First-principles data

1. TiAgZnCd [P4mm], on the lattice of TiAgZnIn: r2SCAN mean NN distance 2.798 Å, ⟨d⟩ from the Cd site to its 12 NNs 3.000 Å
2. alpha-magnesium sesquicarbide, +4.5% shear strain between [001] and [010]: r2SCAN mean NN distance 1.671 Å, shortest center-to-vertex distance in the C coordination polyhedron 1.323 Å, longest C bond length in the first coordination shell 1.323 Å
3. spinel MgV₂O₄ [Fd-3m], +1.6% uniaxial strain along [001], other dimensions held: r2SCAN (remark: not the ground state) mean NN distance 1.987 Å, shortest center-to-vertex distance in the O coordination polyhedron 1.972 Å, longest O bond length in the first coordination shell 2.034 Å
4. CaScPt₂Ga₂ [P-3m1], on the lattice of SrScPt2Ga2: r2SCAN mean NN distance 2.738 Å, ⟨d⟩ from the Ca site to its 14 NNs 3.422 Å
5. Mg₂SnGeN₄ [Pmn2₁], -1.5% uniaxial strain along [100], other dimensions held: r2SCAN mean NN distance 1.931 Å, shortest center-to-vertex distance in the Ge coordination polyhedron 1.855 Å, longest Ge bond length in the first coordination shell 1.871 Å
6. Ca₂TaO₃ [C2/m], on the lattice of Ca2VO3: PBEsol mean NN distance 2.253 Å, ⟨d⟩ from the Ta site to its 6 NNs 2.211 Å
7. InAl₂AsSb₂ [P3m1], on the lattice of InGa2AsSb2: r2SCAN mean NN distance 2.631 Å, ⟨d⟩ from the Al site to its 4 NNs 2.634 Å
8. YAuS₂ [C2/m], on the lattice of YAuSe2: PBEsol mean NN distance 2.490 Å, mean distance between the S site and its first-shell neighbors 2.372 Å
9. In3Al2P2Bi3 [R3m], on the lattice of In3Al2P2Sb3: r2SCAN mean NN distance 2.613 Å, ⟨d⟩ from the Bi site to its 4 NNs 2.737 Å
10. KAgPtF6 [P312], on the lattice of RbAgPtF6: r2SCAN mean NN distance 2.102 Å, ⟨d⟩ from the K site to its 6 NNs 2.796 Å
11. HfZr₂S₂Se₂Te₂ [Cm], +2.4% biaxial strain in the (001) plane, other dimensions held: r²SCAN+D3(BJ) mean NN distance 2.665 Å, shortest center-to-vertex distance in the S coordination polyhedron 2.499 Å, longest S bond length in the first coordination shell 2.601 Å
12. Cs₄Cu₃Ag [Pmm2], +2% biaxial strain in the (001) plane, other dimensions held: r2SCAN mean NN distance 3.007 Å, shortest center-to-vertex distance in the Cs coordination polyhedron 3.439 Å, longest Cs bond length in the first coordination shell 4.028 Å
13. LiYAuIn [F-43m], on the lattice of LiYAuAl: r2SCAN mean NN distance 2.883 Å, ⟨d⟩ from the In site to its 8 NNs 2.883 Å
14. AlBN₂ [P3m1], +2.25% shear strain between [11-20] and [1-100]: PBEsol mean NN distance 1.634 Å, shortest center-to-vertex distance in the B coordination polyhedron 1.517 Å, longest B bond length in the first coordination shell 1.517 Å
15. titanium trialuminide [Pm-3m], on the lattice of TiRu3: r2SCAN mean NN distance 2.705 Å, ⟨d⟩ from the Al site to its 12 NNs 2.705 Å
16. Zr₄Cu [I4/mmm], on the lattice of Zr4Ag: r2SCAN mean NN distance 3.023 Å, ⟨d⟩ from the Cu site to its 12 NNs 3.002 Å
17. sinoite (disilicon dinitride oxide), -1.5% uniaxial strain along [001], other dimensions held: r2SCAN mean NN distance 1.659 Å, shortest center-to-vertex distance in the O coordination polyhedron 1.625 Å, longest O bond length in the first coordination shell 1.625 Å
18. La5YAu4Cd2 [I4mm], on the lattice of La5YAu4Zn2: r2SCAN mean NN distance 3.168 Å, ⟨d⟩ from the Cd site to its 14 NNs 3.480 Å
19. YSc₃C₂Se₂ [P3m1], on the lattice of YSc3C2S2: PBEsol mean NN distance 2.418 Å, ⟨d⟩ from the Se site to its 6 NNs 2.704 Å
20. hexagonal zinc selenide, -4.5% biaxial strain in the (10-10) plane, other dimensions held: r2SCAN mean NN distance 2.376 Å, shortest center-to-vertex distance in the Se coordination polyhedron 2.376 Å, longest Se bond length in the first coordination shell 2.390 Å
21. Fe₅Ga [C2/m], +2.4% uniaxial strain along [010], other dimensions held: r2SCAN mean NN distance 2.468 Å, shortest center-to-vertex distance in the Fe coordination polyhedron 2.456 Å, longest Fe bond length in the first coordination shell 2.973 Å
22. Ga₃P₂As [Pmn2₁], on the lattice of Al3P2As: r2SCAN mean NN distance 2.379 Å, ⟨d⟩ from the Ga site to its 4 NNs 2.399 Å
23. Zr₃CN₂ [Cm], on the lattice of Nb3CN2: r2SCAN mean NN distance 2.219 Å, ⟨d⟩ from the Zr site to its 6 NNs 2.241 Å
24. graphite (carbon) [P6₃/mmc], +2.4% shear strain between [11-20] and [0001]: r²SCAN+rVV10 mean NN distance 1.418 Å, shortest center-to-vertex distance in the C coordination polyhedron 1.418 Å, longest C bond length in the first coordination shell 1.418 Å
25. Ni₂GaSi [P6₃/mmc], on the lattice of Ni2GaAl: r2SCAN mean NN distance 2.410 Å, ⟨d⟩ from the Si site to its 8 NNs 2.571 Å
26. MgZnSi [F-43m], on the lattice of MgZnGa: r2SCAN mean NN distance 2.634 Å, ⟨d⟩ from the Si site to its 4 NNs 2.634 Å
27. Cu2HgSiS4 [Pc], +3% shear strain between [001] and [010]: HSE06 mean NN distance 2.235 Å, shortest center-to-vertex distance in the Hg coordination polyhedron 2.529 Å, longest Hg bond length in the first coordination shell 2.563 Å
28. α-PbO [P4/nmm], +3% biaxial strain in the (110) plane, other dimensions held: r²SCAN+rVV10 mean NN distance 2.333 Å, shortest center-to-vertex distance in the O coordination polyhedron 2.333 Å, longest O bond length in the first coordination shell 2.333 Å
29. YTeH [P-6m2], -3.6% uniaxial strain along [0001], other dimensions held: r2SCAN mean NN distance 2.570 Å, shortest center-to-vertex distance in the Y coordination polyhedron 2.314 Å, longest Y bond length in the first coordination shell 2.314 Å
30. Sn₄S₃Se [P4/mmm], on the lattice of Pb4S3Se: r2SCAN mean NN distance 2.973 Å, ⟨d⟩ from the Sn site to its 6 NNs 3.015 Å
31. AsTe₂ [C2/m], +4.5% shear strain between [001] and [010]: r2SCAN mean NN distance 2.678 Å, shortest center-to-vertex distance in the Te coordination polyhedron 2.611 Å, longest Te bond length in the first coordination shell 3.254 Å
32. Zr₂VIn₃ [R-3m], on the lattice of Zr2VAl3: r2SCAN mean NN distance 2.803 Å, ⟨d⟩ from the In site to its 6 NNs 2.657 Å